According to GFN1-xTB (tight binding), ordered Si$_{0.5}$Ge$_{0.25}$Sn$_{0.25}$ (space group No. 156) (remark: without LO-TO splitting) has a top zone-centre optical mode of 438 1/cm.